DFT results

rev-vdW-DF2//r2SCAN+rVV10 gives the reaction WOCl4 → WOCl3* + Cl* at a full inhibitor layer of butanethiol (bound by BuSH → C4H9S* + ½ H2; 5.6 per nm²), less one molecule per cell, on bare TiN(100) slab (lateral cell area: 1.78 nm²) (remark: not checked against measurements; a product has no bond to the surface, and might desorb; other bonds change too; the inhibitors move aside, over an unknown barrier; the reference layer relaxed to a lower form) a reaction energy (from the separated reactants to the adsorbed products) of -0.28 eV. r2SCAN+rVV10 gives the reaction Si-H* + MoCl5 → Si-Cl* + MoHCl4 on 4H-SiC(0001), with one H on each top Si atom (0.98 nm² cell) (remark: on the hexagonally stacked one of this polytype's two terraces) a length of the new Si-Cl bond in the product of 2.07 Å. optB88-vdW//r2SCAN+rVV10 gives the reaction MoCl5 → MoCl4* + Cl* (opening one of the surface's Si-Ge bonds) on Si₀.₅Ge₀.₅(100)-2×1 surface with one hydrogen atom bonded to each end of every dimer (lateral cell area: 1.22 nm²) (remark: r2SCAN+rVV10 missed its lab check on barriers; a higher saddle may lie on the way; its electronic state is in doubt; one random arrangement of the alloy; other bonds change too) an activation barrier (from the adsorbed state) of 0.99 eV and a transition-state energy (relative to the separated reactants) of 0.00 eV. rev-vdW-DF2//r2SCAN+rVV10 predicts that the reaction Ru(PhEt)(Et-chd) → Ru(PhEt)* + Et-chd (Ru(PhEt)(Et-chd) = (1-ethyl-1,4-cyclohexadiene)(ethylbenzene)ruthenium) on amorphous SiO₂ with a surface F density of 4.1 nm⁻² (lateral cell area: 1.45 nm²) (remark: r2SCAN+rVV10 missed its lab check on barriers; a higher saddle may lie on the way; a lower path may exist; a structure isn't fully relaxed; an unconfirmed saddle; one patch of a glass that a learned potential made; the slab has a lower form) has a transition-state energy (relative to the separated reactants) of 1.29 eV. transition-state theory on rev-vdW-DF2//r2SCAN+rVV10 gives HfCl4 adsorbed on a full inhibitor layer of aniline (bound by aniline → C6H6N* + ½ H2; 2.4 per nm²), less one molecule per cell, on bare Ta(110) (1.23 nm² cell, gas at 10 Pa) (remark: not checked against measurements; with estimated vibrations) a log10 of the equilibrium fractional coverage by the intact molecule, ignoring reactions (250 °C) of 0.0. r2SCAN+rVV10 predicts that the reaction Cl* + MoF6 → F* + MoF5Cl on (0001) surface of β-Si₃N₄ bearing 6.0 chlorine atoms and 6.0 NH groups per square nanometer (lateral cell area: 1.50 nm²) has a Bader charge of the reacting Si atom at the transition state of 3.15 e, a Bader charge of the reacting Cl atom at the transition state of -0.55 e, a Bader charge of the reacting Mo atom at the transition state of 3.11 e and a Bader charge of the reacting F atom at the transition state of -0.77 e. optB88-vdW//r2SCAN+rVV10 gives the reaction Hf(NMe2)4 → C8H23HfN4* + H* (by C-H scission; Hf(NMe2)4 = tetrakis(dimethylamido)hafnium) at a full inhibitor layer of (dimethylamino)trimethylsilane (bound by SiMe3(NMe2) → SiC5H14N* + ½ H2; 2.2 per nm²), less one molecule per cell, on clean ruthenium (101̄0) surface (lateral cell area: 0.92 nm²) (remark: not checked against measurements; its electronic state is in doubt; r2SCAN+rVV10's magnetism here may be an artefact) a transition-state energy (relative to the separated reactants) of -0.86 eV, a shift of the transition-state energy by the inhibitor (inhibited less uninhibited surface, each at its best site) of 2.94 eV and a reaction energy (from the separated reactants to the adsorbed products) of -1.69 eV. transition-state theory on optB88-vdW//r2SCAN+rVV10 predicts that MoO2Cl2 adsorbed on a full inhibitor layer of 3-hexyne (bound by hexyne + H* → C6H11*; 2.8 per nm²), less one molecule per cell, on wurtzite CoO(0001) with 5.7 bridging OH per nm² (a model of cobalt's native oxide) (1.40 nm² cell, gas at 10 Pa) (remark: not checked against measurements; this method nearly closes the oxide's gap; with estimated vibrations) has a log10 of the equilibrium fractional coverage by the intact molecule, ignoring reactions (400 °C) of 0.0. transition-state theory on r2SCAN+rVV10 predicts that the reaction [C4H9S]* + Ru(tmm)(CO)3 → [C4H9S]Ru(tmm)(CO)2* + CO (Ru(tmm)(CO)3 = tricarbonyl(trimethylenemethane)ruthenium) at a full inhibitor layer of butanethiol (bound by BuSH + F* → C4H9S* + HF; 4.2 per nm²) on amorphous HfO2 with 6.7 F per nm² (1.19 nm² cell, gas at 10 Pa) (remark: not checked against measurements; an unconfirmed saddle; one patch of a glass that a learned potential made; the slab has a lower form; with estimated vibrations) has a log10 of the net rate per site in s⁻¹, ignoring competing reactions (150 °C) of -21.2, a log10 of the net rate per site in s⁻¹, ignoring competing reactions (250 °C) of -17.3 and a log10 of the net rate per site in s⁻¹, ignoring competing reactions (350 °C) of -14.7. transition-state theory on optB88-vdW//r2SCAN+rVV10 predicts that the reaction Ru(EtCp)2 → C14H17Ru* + H* (by C-H scission; Ru(EtCp)2 = bis(ethylcyclopentadienyl)ruthenium) at a full inhibitor layer of bis(dimethylamino)dimethylsilane (bound by SiMe2(NMe2)2 + H* → SiC4H12N* + C2H7N; 2.0 per nm²) on OH-terminated a-MoO₃ (4.1 OH/nm²) as a model for molybdenum native oxide (in-plane cell area 1.46 nm², pressure of the gas 10 Pa) (remark: not checked against measurements; a structure isn't fully relaxed; from a constrained structure, not a true saddle; its electronic state is in doubt; one patch of a glass that a learned potential made; the product can fall back, so it assumes a further step that takes 1 s; with estimated vibrations) has a log10 of the net rate per site in s⁻¹, ignoring competing reactions (150 °C) of -11.2, a log10 of the net rate per site in s⁻¹, ignoring competing reactions (250 °C) of -9.9 and a log10 of the net rate per site in s⁻¹, ignoring competing reactions (350 °C) of -10.5. r2SCAN+rVV10 predicts that dicarbonyl(cyclopentadienyl)(ethyl)ruthenium adsorbed on a full inhibitor layer of aniline (bound by aniline → C6H6N* + ½ H2; 5.4 per nm²) on bare Cu(111) (1.48 nm² cell) (remark: not checked against measurements) has a molecular adsorption energy (negative if bound) of -0.48 eV. transition-state theory on r2SCAN+rVV10 predicts that the reaction O-H* + HfCl4 → O-HfCl3* + HCl at a full inhibitor layer of (dimethylamino)trimethylsilane (bound by SiMe3(NMe2) + H* → SiC3H9* + C2H7N; 3.4 per nm²), less one molecule per cell, on Si(100)-(2×1), with one OH and one H on each dimer, and every OH on the same side of the row (1.18 nm² cell, gas at 10 Pa) (remark: not checked against measurements; from a constrained structure, not a true saddle; with estimated vibrations) has a Arrhenius activation energy of the reaction from the adsorbed state (250 °C) of 1.01 eV, a log10 of the prefactor of the reaction from the adsorbed state in s⁻¹ (250 °C) of 13.1, a log10 of the rate constant of the reaction from the adsorbed state in s⁻¹ (250 °C) of 3.4 and a log10 of the reaction probability per collision (250 °C) of -5.4.